ordered CdSe0.5Te0.5 in No. 31, (100) facet, film thickness 8.9 Å by DFT (r2SCAN) => calculated band-gap energy 1.80 eV
Cd3Se2Te in No. 44, Bi_{Se} center, 1 in every 10 substituted by DFT (r2SCAN) => lattice parameter a 4.484 angstrom, unit-cell parameter b 13.25 angstrom, c 6.344 angstrom, ⟨dNN⟩ (dopant site, 4-fold coordination) 2.842 angstrom, volume change per atom 1.780 %